Calculated properties

## freestanding (100)-oriented rutile SnO2 (P42/mnm) film 6 cation layers thick, +2% in-plane biaxial strain, unpassivated
one-shot HSE06 on r2SCAN+rVV10 orbitals and geometries results
remark: not checked against measurements; the k-mesh can miss a band edge
mean IE of the two faces: 9.08 eV

## free-standing wurtzite (P6_3mc) ZnO(10-10) slab with 6 cation layers, -2% in-plane biaxial strain, unpassivated
r2SCAN+rVV10 results
remark: the same calculation in HSE06 missed its lab check; the k-mesh can miss a band edge
ionization energy from the bulk VBM averaged over both surfaces: 6.26 eV

## slab model of the monoclinic HfO2 (010) surface (P21/c, free-standing, 6 cation layers), 2 O replaced by 2 F apiece on each surface per 26 Å² cell
r2SCAN+rVV10 results
remark: the same calculation in HSE06 missed its lab check; the k-mesh can miss a band edge
ionization energy from the bulk VBM averaged over both surfaces: 9.09 eV

## a free-standing (100) film of 5 cation layers cut from non-polar orthorhombic (Pbcn) Hf0.5Zr0.5O2, indexed on a 4.9 × 5.7 × 5.2 Å cell, Hf and Zr in alternate planes, bare
r2SCAN+rVV10 results
remark: not checked against measurements; the k-mesh can miss a band edge
mean IE of the two faces: 7.58 eV
depth of the conduction band minimum below the vacuum level, averaged over both faces: 3.05 eV
computed electronic band gap (counting any surface states): 4.54 eV

## slab model of the monoclinic ZrO2 (110) surface (P21/c, free-standing, 8 cation layers), +1.5% in-plane biaxial strain, unpassivated
HSE06 on r2SCAN+rVV10 geometries results
remark: not checked against measurements; the k-mesh can miss a band edge
mean IE of the two faces: 6.79 eV
depth of the conduction band minimum below the vacuum level, averaged over both faces: 1.59 eV
computed electronic band gap (counting any surface states): 5.19 eV

## slab model of the orthorhombic Pca21 Hf0.5Zr0.5O2 (001) surface (free-standing, 6 cation layers), polar axis c, Hf and Zr in alternate planes, 1×2 cell, with 2 × (OH⁻ added on the positive face and H⁺ added on the negative face), doped with 2 Y for Hf and 1 O vacancy per 53 Å² cell, dopants in the outermost cation layer at the polarization's negative face
one-shot HSE06 on r2SCAN+rVV10 orbitals and geometries results
remark: not checked against measurements; sensitive to the arrangement of H; the k-mesh can miss a band edge
ionization energy at the positive polar face: 7.51 eV
IP on the negative side of the polarization: 7.32 eV
electron affinity of the positive polar surface: 2.20 eV
electron affinity (EA) on the face with negative polarisation charge: 2.01 eV
computed electronic band gap (counting any surface states): 5.32 eV

## free-standing wurtzite (P6_3mc) AlN(0001) slab with 4 cation layers, 2 by 2 cell, the positive face taking up 3 F⁻ and the negative face the same number of H⁺ for every 33 Å²
one-shot HSE06 on r2SCAN+rVV10 orbitals and geometries results
remark: not checked against measurements; sensitive to the arrangement of H; the k-mesh can miss a band edge
ionization energy at the positive polar face: 9.80 eV
IP on the negative side of the polarization: 4.94 eV
electron affinity of the positive polar surface: 5.68 eV
electron affinity (EA) on the face with negative polarisation charge: 0.81 eV
computed electronic band gap (counting any surface states): 4.13 eV

## a free-standing (100) film of 6 cation layers cut from β (C2/m) Ga2O3, indexed on a 12.2 × 3.0 × 5.8 Å cell, 2×1 cell, with 1 × (O replaced by 2 F) on each face per 35 Å² cell
one-shot HSE06 on r2SCAN+rVV10 orbitals and geometries results
remark: not checked against measurements; the k-mesh can miss a band edge
mean IE of the two faces: 10.43 eV
depth of the conduction band minimum below the vacuum level, averaged over both faces: 6.17 eV
computed electronic band gap (counting any surface states): 4.25 eV

## freestanding (110)-oriented rutile GeO2 (P42/mnm) film 2 cation layers thick, without adsorbed species
HSE06 on r2SCAN+rVV10 geometries results
remark: this method missed its lab check; the k-mesh can miss a band edge
ionization energy from the bulk VBM averaged over both surfaces: 9.18 eV

## free-standing (11-20) film of 4 cation layers cut from hexagonal (P-3m1) La2O3, Miller indices referred to a 3.9 × 3.9 × 6.1 Å cell, clean surface
one-shot HSE06 on r2SCAN+rVV10 orbitals and geometries results
remark: not checked against measurements; the k-mesh can miss a band edge
mean IE of the two faces: 4.86 eV
depth of the conduction band minimum below the vacuum level, averaged over both faces: 0.90 eV
computed electronic band gap (counting any surface states): 3.96 eV

## freestanding (110)-oriented cubic fluorite CeO2 (Fm-3m) film 8 cation layers thick, after adsorption of 6 H2O per 42 Å² on each of the two surfaces
one-shot HSE06 on r2SCAN+rVV10 orbitals and geometries results
remark: this method missed its lab check; some molecules are loosely bound and turn easily; sensitive to the arrangement of H; the k-mesh can miss a band edge
ionization energy from the bulk VBM averaged over both surfaces: 7.58 eV